First-principles data

When Nb3Ba2CsO10 [P4/mmm, tetragonal] is calculated with r2SCAN meta-GGA, the ΔH_f is -3.05 eV atom⁻¹.
When IrRu2ZrB [P4/mmm, tetragonal] is calculated with r2SCAN meta-GGA, the compression modulus is 264 GPa.
We ran r2SCAN meta-GGA on Ga2Co3V3 [Pn-3m, cubic] and found that its saturation magnetization is 0.32 T and its spin polarisation at the Fermi level is 23 %.
When PtMgGd2O6 [P2_1/c, monoclinic] is calculated with r2SCAN meta-GGA, the magnitude of the Gd spin magnetic moment with spin-orbit coupling is 6.82 μ_B.
When Fr3MoH8 [I-42m] is calculated with r2SCAN meta-GGA, the magnitude of the Mo spin magnetic moment with spin-orbit coupling is 0.39 μ_B.
When C12H14O16Zn3 [P-1, triclinic] is calculated with r2SCAN+rVV10, the minimum H–O interatomic distance is 0.97 Å, the minimum H–C interatomic distance is 1.09 Å, the minimum C–O interatomic distance is 1.25 Å and the minimum Zn–O interatomic distance is 1.94 Å.
When TlMnPaSe4 [P21/m] is calculated with r2SCAN+rVV10, the magnetic moment is 0.00 Bohr magnetons per atom.
We ran r2SCAN meta-GGA on InIr2Sr2Si [P4mm, tetragonal] and found that its V/N is 24.3 A^3/atom.
We ran r2SCAN+U+rVV10 on KLiFe2Br8 [P-3] and found that its largest magnetic moment from the spin density integrated over an atomic sphere is 3.88 μ_B.
We ran r2SCAN+U on Ca2Mn(AsO4)2·2H2O [P21/c] and found that its As 4p electron count per atom (filled states) is 1.2, its barycentre of the filled part of the As 4p band referenced to the valence band edge E_v is -5.65 eV, its O 2p electron count per atom (filled states) is 5.1 and its barycentre of the filled part of the O 2p band referenced to the valence band edge E_v is -3.78 eV.
When As8Se9 [R-3m] is calculated with r2SCAN+rVV10, the ΔH_f is -0.09 eV atom⁻¹.
We ran r2SCAN+rVV10 on Mg5MnSb4 [P3m1] and found that its largest magnetic moment from the spin density integrated over an atomic sphere is 4.28 μ_B.
We ran r2SCAN+rVV10 on Ag3SbI2Cl6 [C2/m, monoclinic] and found that its calculated lowest direct energy gap with spin–orbit effects is 0.46 eV.
When MnPtAu6 [C2/m] is calculated with r2SCAN meta-GGA, the ρλ along the worst axis is 12.9 ×10⁻¹⁶ Ω m² and the transport spin polarization is 29 %.
When SnHg3Te2F6 [P-3m1, trigonal] is calculated with r2SCAN+rVV10, the average electron effective mass is 0.53 m0.
We ran r2SCAN+rVV10 on Pt2CrSe6 [C2/m] and found that its magnetic moment is 0.29 Bohr magnetons per atom.